[r²SCAN] LaSiO₃F in P6̄2c, No. 190 (remark: signs depend on the cell's orientation): electronic contribution to the Pockels coefficient r11 = -0.50 pm/V
[r2SCAN and r2SCAN+rVV10] CaAu₂GeSe₂S₂ in C2, No. 5 (remark: signs depend on the cell's orientation): electronic contribution to the Pockels coefficient r12 = 1.49 pm/V, electronic contribution to the Pockels coefficient r41 = 0.05 pm/V, electronic contribution to the Pockels coefficient r63 = -0.15 pm/V, electronic contribution to the Pockels coefficient r43 = -0.94 pm/V, electronic contribution to the Pockels coefficient r32 = -0.78 pm/V, electronic contribution to the Pockels coefficient r22 = 0.57 pm/V